DFT-LDA gives Ga replacing In (next to 1 In and 3 Te) in ordered InTe0.5Se0.5 [P-6m2] (sublattice concentration 1/16) (remark: doubtful: it includes the strain energy of another functional's geometry) an energy of substitution of -0.04 eV.